First-principles data

B8 Cr1 Mn1 (space group P21212)
functional: PBE
shear modulus: 255.3 GPa
Young's modulus: 583 GPa

Be2 Ni3 Tm1 (space group P6/mmm)
functional: PBE
shear modulus: 81 GPa
Young's modulus: 205 GPa

Ga1 Mg1 Y1 (space group P-62m)
functional: r²SCAN
shear modulus: 53 GPa
Young's modulus: 126 GPa

B2 Mn1 V3 (space group Amm2)
functional: r²SCAN
shear modulus: 167 GPa
Young's modulus: 370 GPa

Nb3 Sb2 Te5 (space group I-43m)
functional: r²SCAN
shear modulus: 70 GPa
Young's modulus: 170 GPa

Ba2 Bi2 Cd1 (space group Ibam)
functional: r2SCAN+rVV10
shear modulus: 15.3 GPa
Young's modulus: 39.7 GPa

KCrVO6 (space group P-1)
functional: r2SCAN+rVV10
shear modulus: 11.4 GPa
Young's modulus: 29.9 GPa

B4 Ba1 Rh6 (space group P6/mmm), ISPIN = 1
functional: r²SCAN
shear modulus: 89 GPa
Young's modulus: 232 GPa

LiEuAs (space group P63/mmc)
functional: r²SCAN
shear modulus: 39.3 GPa
Young's modulus: 91 GPa

Au3SbS3 (space group R3c)
functional: r²SCAN
shear modulus: 14 GPa
Young's modulus: 37 GPa

BaMgZn (space group Pnma)
functional: PBE
shear modulus: 8 GPa
Young's modulus: 21 GPa

Au3 Y1 (space group Pmmn)
functional: r²SCAN
shear modulus: 28 GPa
Young's modulus: 78 GPa